Calculated properties

monoclinic LaU2O7 (P21/m, No. 11) / r2SCAN+U shifted to the HSE06 gap / n(0): 2.42 / electronic part of the relative permittivity (ε_el): 5.84 / RI at 589 nm: 2.63 / long-wavelength birefringence: 0.116 / birefringence Δn at 589 nm: 0.259 / direct absorption onset at α = 1 μm⁻¹: 2.33 eV
monoclinic Rb4CuAgP2 (C2/m, No. 12) / r2SCAN+rVV10 / mean Rb Bader volume: 28.1 Å^3 / mean Cu Bader volume: 22.8 Å^3 / mean Ag Bader volume: 28.6 Å^3 / mean P Bader volume: 35.5 Å^3